Simulation summary

With PBEsol+DMFT, we obtain for ScFe5 in No. 191 (+4.5% shear strain between [1-100] and [11-20]) a largest local d moment surviving at long times in the paramagnet of 1.571 Bohr magnetons, an instantaneous d-shell moment (maximum over sites) of 2.272 Bohr magnetons and a m*/m_band of 3.600.